Formula  Case  Method  Remark  Isotropic average Tr(A)/3 of the ⁶⁹Ga hyperfine tensor [MHz]  Smallest-magnitude principal value of the ⁶⁹Ga hyperfine tensor [MHz]  ⁶⁹Ga hyperfine coupling Ayy (intermediate-magnitude principal value) [MHz]  ⁶⁹Ga hyperfine principal value (largest in magnitude) [MHz]
amorphous Ga2O3 (a-Ga2O3)  Ga atom (neighbours O at 1.83, 1.86 and 1.91 Å; nearest metal Ga at 3.06 Å; 1.82 Å from the defect) with the most spin in its sphere at an O vacancy (charge +1; the missing O was bonded to 3 Ga; nearest metals Ga at 1.8 Å, Ga at 2.1 Å, Ga at 3.0 Å, Ga at 3.2 Å and Ga at 3.3 Å)  HSE06 on r2SCAN geometries  not checked against measurements; a learned potential made the glass; this method's Ga and In couplings were 30 to 70% too small in two measured radicals; the isotropic part lacks core polarization; this form is never the stable one in HSE06  3434  3347  3349  3604
amorphous InGaZnO4 quenched at 270 K/ps  Ga atom (neighbours O at 1.82, 1.82, 1.84 and 1.91 Å; nearest metal Zn at 2.99 Å; 4.48 Å from the defect) at an O vacancy (charge +1; the missing O was bonded to 1 In and 3 Zn; nearest metals In at 1.8 Å, Zn at 2.2 Å, Zn at 2.4 Å, Zn at 2.5 Å and Ga at 3.5 Å)  HSE06 on r2SCAN geometries  not checked against measurements; a learned potential made the glass; it may ionize in a larger cell; this method's Ga and In couplings were 30 to 70% too small in two measured radicals; the isotropic part lacks core polarization; this form is never the stable one in HSE06  119  115  115  127
amorphous Ga-Zn oxide (Ga:Zn = 5:1)  Ga atom (neighbours O at 1.87, 1.94, 2.02 and 2.04 Å; H at 1.68 Å; nearest metal Ga at 3.02 Å; 1.68 Å from the defect) at an O vacancy holding one H (charge 0; as H on metal; the missing O was bonded to 3 Ga; nearest metals Ga at 1.5 Å, Ga at 1.8 Å, Ga at 2.1 Å, Ga at 3.2 Å and Ga at 3.7 Å)  DFT (r2SCAN)  not checked against measurements; a learned potential made the glass; this method's Ga and In couplings were 30 to 70% too small in two measured radicals; the isotropic part lacks core polarization; this form is never the stable one in HSE06  422  397  398  470